Calculated properties

crystal  space group  functional  K_0 [GPa]
barium scandium telluride (BaSc2Te4)  Pnma, #62  r2SCAN+rVV10  48
barium lanthanum telluride (BaLaTe4)  C2/m, #12  DFT (r2SCAN)  34